Computed values

| Crystal | System | Method | Remark | Result |
|---|---|---|---|---|
| the reaction CH2C(C)C* → CHC(C)C* + H* on Ru(10-15) | - | harmonic transition-state theory on rev-vdW-DF2 | this method missed its lab check on barriers | log10 of the forward rate constant in s⁻¹ (200 °C) 3.4; log10 of the forward rate constant in s⁻¹ (300 °C) 5.1; log10 of the forward rate constant in s⁻¹ (400 °C) 6.3; log10 of the backward rate constant in s⁻¹ (300 °C, per site at unit coverages) 9.0 |
| α-cristobalite SiO2(101) with 4.9 single silanols per nm² | reaction O-Si(nPr)(OMe)2* + H2O + H2O → O-Si(nPr)(OH)(OMe)* + MeOH + H2O (co-reactant's ligand exchange; following O-H* + Si(nPr)(OMe)3 → O-Si(nPr)(OMe)2* + MeOH; the grafted Si is bonded to one O of the surface), 1.63 nm² cell | transition-state theory on ωB97M-V//r2SCAN+rVV10 with a CCSD(T) cluster correction | r2SCAN+rVV10 missed its lab check on barriers | log10 of the rate constant of crossing the barrier in s⁻¹ (from the adsorbed state, 100 °C) -6.9; log10 of the rate constant of crossing the barrier in s⁻¹ (from the adsorbed state, 200 °C) -3.0; log10 of the rate constant of crossing the barrier in s⁻¹ (from the adsorbed state, 300 °C) -0.5; log10 of the rate constant of crossing the barrier in s⁻¹ (from the adsorbed state, 400 °C) 1.3 |